Zr3Ni4Bi2Sb2 (space group I-42m), 121Sb nuclear gamma resonance (NGR) spectrum | r2SCAN meta-GGA | δIS (Sb, rel. to InSb): 2.09 mm/s | nuclear quadrupole coupling constant of antimony: -3.08 mm/s | Vzz(Sb): 7.03 ×10²¹ V/m² | Sb quadrupolar asymmetry parameter ηQ: 0.45
Eu2VSbO7 (space group Ima2), 121Sb nuclear gamma resonance (NGR) spectrum | r2SCAN meta-GGA | δIS (Sb, rel. to InSb): 7.77 mm/s | nuclear quadrupole coupling constant of antimony: -4.12 mm/s | Vzz(Sb): 9.39 ×10²¹ V/m² | Sb quadrupolar asymmetry parameter ηQ: 0.27
Ag2Sb2S5 (space group P-1), 121Sb Mössbauer spectrum | r2SCAN meta-GGA | δIS (Sb, rel. to InSb): -6.14 mm/s | nuclear quadrupole coupling constant of antimony: 7.96 mm/s | Vzz(Sb): -18.2 ×10²¹ V/m² | Sb quadrupolar asymmetry parameter ηQ: 0.20
half-Heusler VRuSb (space group F-43m), 121Sb Mössbauer spectrum | r2SCAN meta-GGA | δIS (Sb, rel. to InSb): 2.80 mm/s | nuclear quadrupole coupling constant of antimony: 0.00 mm/s
Rb3AlSb2 (space group Ibam), 121Sb nuclear gamma resonance (NGR) spectrum | r²SCAN+rVV10 | δIS (Sb, rel. to InSb): 0.88 mm/s | nuclear quadrupole coupling constant of antimony: 7.83 mm/s | Vzz(Sb): -17.9 ×10²¹ V/m² | Sb quadrupolar asymmetry parameter ηQ: 0.27
Pd7SnSb2Te2 (space group I4/mmm), 121Sb nuclear gamma resonance (NGR) spectrum | r2SCAN meta-GGA | δIS (Sb, rel. to InSb): -0.24 mm/s | nuclear quadrupole coupling constant of antimony: 8.29 mm/s | Vzz(Sb): -18.9 ×10²¹ V/m² | Sb quadrupolar asymmetry parameter ηQ: 0.00
Mg2SbS (space group R-3m), 121Sb nuclear gamma resonance (NGR) spectrum | r2SCAN meta-GGA | δIS (Sb, rel. to InSb): -0.43 mm/s | nuclear quadrupole coupling constant of antimony: 9.80 mm/s | Vzz(Sb): -22.3 ×10²¹ V/m² | Sb quadrupolar asymmetry parameter ηQ: 0.00
Au8Sb (space group I4/mmm), 121Sb nuclear gamma resonance (NGR) spectrum | r2SCAN meta-GGA | δIS (Sb, rel. to InSb): -3.52 mm/s | nuclear quadrupole coupling constant of antimony: 0.91 mm/s
wurtzite indium(III) antimonide, 121Sb nuclear gamma resonance (NGR) spectrum | r²SCAN+rVV10 | δIS (Sb, rel. to InSb): 0.52 mm/s | nuclear quadrupole coupling constant of antimony: -0.63 mm/s | Vzz(Sb): 1.43 ×10²¹ V/m² | Sb quadrupolar asymmetry parameter ηQ: 0.00
Sn3Sb (space group P4/mmm), 121Sb nuclear gamma resonance (NGR) spectrum | r²SCAN+rVV10 | δIS (Sb, rel. to InSb): -1.54 mm/s | nuclear quadrupole coupling constant of antimony: -0.41 mm/s
LaNiSb (space group P63mc), 121Sb nuclear gamma resonance (NGR) spectrum | r2SCAN meta-GGA | δIS (Sb, rel. to InSb): 2.17 mm/s | nuclear quadrupole coupling constant of antimony: 1.95 mm/s | Vzz(Sb): -4.44 ×10²¹ V/m² | Sb quadrupolar asymmetry parameter ηQ: 0.00
RuRhZnSb (space group F-43m), 121Sb nuclear gamma resonance (NGR) spectrum | r2SCAN meta-GGA | δIS (Sb, rel. to InSb): 2.74 mm/s | nuclear quadrupole coupling constant of antimony: 0.00 mm/s
Y2Pd6Sb3 (space group P-62m), 121Sb Mössbauer spectrum | r2SCAN meta-GGA | δIS (Sb, rel. to InSb): 2.11 mm/s | nuclear quadrupole coupling constant of antimony: 0.27 mm/s
K2AgSb (space group Cmcm), 121Sb nuclear gamma resonance (NGR) spectrum | r²SCAN+rVV10 | δIS (Sb, rel. to InSb): 1.12 mm/s | nuclear quadrupole coupling constant of antimony: 4.07 mm/s | Vzz(Sb): -9.28 ×10²¹ V/m² | Sb quadrupolar asymmetry parameter ηQ: 0.77
Ca2EuSbO6 (space group Pc), 121Sb nuclear gamma resonance (NGR) spectrum | r2SCAN meta-GGA | δIS (Sb, rel. to InSb): 8.23 mm/s | nuclear quadrupole coupling constant of antimony: 1.09 mm/s | Vzz(Sb): -2.49 ×10²¹ V/m² | Sb quadrupolar asymmetry parameter ηQ: 0.77
Tl2SbCl5 (space group C2), 121Sb nuclear gamma resonance (NGR) spectrum | r²SCAN+rVV10 | δIS (Sb, rel. to InSb): -8.11 mm/s | nuclear quadrupole coupling constant of antimony: 3.84 mm/s | Vzz(Sb): -8.75 ×10²¹ V/m² | Sb quadrupolar asymmetry parameter ηQ: 0.23